Calculated properties

Task: estimate the r2SCAN+rVV10 result for tetragonal (P42/nmc) Hf0.5Zr0.5O2 with Pb on 3.12% of the cation sites and compensating vacancies on 1.56% of the O sites (stress-free, one quasi-random Zr16Hf15PbO63 cell).
Answer: ECN of Pb 5.7, average length of bonds to Pb 2.397 angstrom, ECN of Hf 6.4, average length of bonds to Hf 2.129 angstrom, ECN of Zr 6.5 and average length of bonds to Zr 2.148 angstrom

Q: What does r2SCAN+rVV10 give for charge-compensated Pb-doped tetragonal ZrO$_2$ (P42/nmc) with Pb on 3.12% of cation sites and vacancies on 1.56% of O sites (stress-free, one quasi-random Zr31PbO63 cell)?
A: The ECN of Pb is 5.5, the average length of bonds to Pb is 2.381 angstrom, the ECN of Zr is 6.5, the average length of bonds to Zr is 2.150 angstrom, the ECN of O is 3.3 and the average length of bonds to O is 2.152 angstrom.

Task: estimate the r2SCAN+rVV10 result for rutile TiO$_2$ with 1 Ti replaced by Pb and 1 oxygen vacancy in a supercell of 16 formula units (lowest arrangement found, stress-free, space group Cm) (remark: not checked against measurements; the rutile cell is partly reconstructed; the rutile cell can't hold a distortion that may lower it).
Answer: ECoN(Pb) 4.3, maximum Pb displacement from the ideal position 0.91 angstrom and maximum O displacement from the ideal position 0.17 angstrom

Q: What does r2SCAN+rVV10 give for O-deficient, Pb-doped monoclinic ZrO$_2$ (P21/c), 9.38% of cation sites holding Pb and 4.69% of O sites empty for charge neutrality (stress-free, one quasi-random Zr29Pb3O61 cell)?
A: The ECN of Pb is 5.2, the average length of bonds to Pb is 2.396 angstrom, the ECN of Zr is 6.4, the average length of bonds to Zr is 2.133 angstrom, the ECN of O is 3.3 and the average length of bonds to O is 2.140 angstrom.